crystal & space group & method & result \\
\hline
Y4ZrSi3 & P-31m & r2SCAN & μ_0M_s 0.009 T; spin polarisation at the Fermi level 9 % \\
Ba4PtAg3 & Pmm2 & r2SCAN & Fermi-level density of states 0.70 per eV per atom \\
Tl2Ge3Cl8 & C2/m & r2SCAN+rVV10 & Tl-site V$_{zz}$ -7.00 ×10²¹ V/m²; asymmetry parameter of the electric field gradient at Tl 0.43 \\
Sr$_2$CaTeO$_6$ & P2$_1$/c & r2SCAN & conduction-band density-of-states effective mass 0.53 m₀; conduction band effective density of states N$_c$ at 300 K 9.7e+18 cm⁻³; energy difference between the first and second conduction bands 0.30 eV; m$_h$ 9.3 m₀; m$_{dh}$* 15 m₀; effective density of states in the valence band at 300 K 1.4e+21 cm⁻³ \\